DFT results

With r2SCAN meta-GGA, we obtain for Na2CdZnP2 (Pmmn) a r2SCAN high-frequency relative permittivity of 8.77.

With r2SCAN meta-GGA, we obtain for verneite (Na2Ca3Al2F14) a total magnetic moment per atom of 0.00 μB/atom.

With r2SCAN meta-GGA, we obtain for alpha-Hg2MoO4 an E_form of -1.38 eV/atom.

Calculations on ZnAu2O4 (I41/a) with r2SCAN meta-GGA yield an atomic volume of 12.0 Å^3/atom.

Calculations on AcTeBr (P4/nmm) with r2SCAN, Reuss's bound at 300 K yield a r2SCAN Reuss-averaged bulk modulus at 300 K of 48.4 GPa.

Calculations on BeReN3 (Cc) (temperature: 300, grain: 50) with Boltzmann equation in PET-MAD, on a structure that the potential relaxed and DFT didn't yield a wave-like tunneling fraction of κL at 300 K from the Boltzmann transport equation with a machine learning potential of 1 %, a Γ_4ph/Γ_total of heat-carrying modes (300 K, BTE, ML potential) of 8 %, a mean free path above which phonons carry half of the heat at 300 K (Boltzmann transport, machine-learned potential) of 48.3 nm and a direction-averaged κL for 50 nm grains at 300 K from the phonon BTE with an MLIP of 5.28 W/(m·K).

Calculations on Sc2PtAu (Fm-3m) with r2SCAN, for the best-conducting or the mean polarisation (remark: above a zero of ε1 at 2.37 eV that is too damped to count) yield an Epl of the lowest plasmon mode (best-conducting or average polarization) of 11.90 eV.

Calculations on NaPbF3 (P63) with r2SCAN meta-GGA yield a high-frequency relative permittivity of 2.59, a lowest optical phonon frequency at Γ of 76 cm⁻¹, a maximum phonon frequency ω_max at Γ (with NAC) of 423 cm⁻¹ and a mean polar phonon frequency of 120 cm⁻¹.